Cu3 Ni1 (Cmmm), at a pressure of 3 GPa by AM05 -> density of states within about 0.2 eV of the Fermi level 0.496 states/eV per atom, mean Fermi velocity 5.557 10⁵ m/s
CuWMoAl (F-43m) by r²SCAN -> density of states within about 0.2 eV of the Fermi level 0.490 states/eV per atom, mean Fermi velocity 5.555 10⁵ m/s
Ru3 Sb4 (C2/m), +2.25% strain applied along the [010] axis by PBEsol -> density of states within about 0.2 eV of the Fermi level 0.589 states/eV per atom, energy relative to the unstrained cell 3.483 meV/atom, uniaxial stress, positive in tension 2.632 GPa
Co1 Cu2 Pt3 (P3m1), (11-20)-plane biaxial strain: -4.5%, cell clamped out of plane by revPBE -> density of states within about 0.2 eV of the Fermi level 0.678 states/eV per atom, spin polarisation near the Fermi level -38.23 %, largest spin moment on one atom 1.764 μB
Se4 Sn1 Ti1, 2D sheet by r²SCAN (remark: doubtful) -> density of states within about 0.2 eV of the Fermi level 0.177 states/eV per atom
Ni2 Pb1 Zn1 (Fm-3m), at the lattice parameters of Ni2ZnGe by PBEsol -> density of states within about 0.2 eV of the Fermi level 0.373 states/eV per atom, mean Fermi velocity 8.204 10⁵ m/s, shear modulus (Hill average) 60.35 GPa, Young's modulus (Hill average) 170.4 GPa, elastic constant C11 353.2 GPa, elastic constant C12 307.7 GPa
Pb2FeNbO6 (P4/mmm), +1.6% biaxial strain in the (001) plane by r²SCAN -> density of states within about 0.2 eV of the Fermi level 0.088 states/eV per atom, spin polarisation near the Fermi level -55.37 %, largest spin moment on one atom 4.129 μB, energy relative to the unstrained cell 5.785 meV/atom, mean in-plane stress, positive in tension 4.666 GPa [experiment: unstrained PbFe0.5Nb0.5O3 (alloy, rhombohedral perovskite, R3): ordered moment = 0.8 μB (polycrystal, for Fe, 77 K, neutron diffraction)]
Ca1 La1 Sn6 (P4/mmm), +2% (110) biaxial strain by SCAN -> density of states within about 0.2 eV of the Fermi level 0.442 states/eV per atom
Nb4CN3 (P3m1), -1.5% biaxial strain in the (0001) plane by r²SCAN -> density of states within about 0.2 eV of the Fermi level 0.312 states/eV per atom, energy relative to the unstrained cell 6.128 meV/atom, mean in-plane stress, positive in tension -4.844 GPa
Heusler VFe2Al, -4.5% strain applied along the [001] axis by PBEsol (remark: doubtful) -> density of states within about 0.2 eV of the Fermi level 0.123 states/eV per atom
Hf1 Pt1 Se10, 2D sheet, at the lattice parameters of HfZrSe10 by PBE -> density of states within about 0.2 eV of the Fermi level 0.650 states/eV per atom
Co1 Ni1 Pd1 (P3m1) by PBEsol -> density of states within about 0.2 eV of the Fermi level 1.205 states/eV per atom, mean Fermi velocity 3.054 10⁵ m/s, spin polarisation near the Fermi level -71.45 %, largest spin moment on one atom 1.814 μB, Drude plasma energy (mean over directions) 6.386 eV, Drude plasma energy (in the basal plane) 6.763 eV